formula, case, method, remark, shortest Sc–X distance (X = any atom) [angstrom]
Sc interstitial in carbon-doped oxide (SiCOH) with CH3:Si = 2:3, "for q = 0, averaged over cells with only the lowest-energy site of each counted", DFT (r2SCAN), this method missed its lab check; the glass is a bond-switching model, 2.01